| formula | symmetry | method | volume per atom [Å³/atom] |
|---|---|---|---|
| Sc₂SiGeO₇ | Cm | DFT (PBEsol) | 11.9 |